HSE06 run on MnGa₂Br₈ (space group C2/m) finished: calculated least direct gap = 3.97 eV
HSE06 run on W₂MoTe₄Se₂ (space group P3m1) finished: calculated least direct gap = 0.41 eV, calculated band gap with spin-orbit coupling = 0.12 eV, calculated least direct gap with spin-orbit coupling = 0.12 eV